Crystal & Case & Functional & Remark & Piezoelectrically stiffened longitudinal sound velocity along the c axis [km/s] \\
\hline
GaN (wurtzite), Zn content 16.7% and Hf content 16.7% of cation sites & (0001)-oriented film at 0% biaxial strain, single Ga32Zn8Hf8N48 special quasirandom structure & PBEsol & not checked against measurements & 6.31 \\
AlN (wurtzite), Zn content 16.7% and Si content 16.7% of cation sites & (0001)-oriented film at -1% biaxial strain, single Al32Zn8Si8N48 special quasirandom structure & LDA & not checked against measurements & 10.40 \\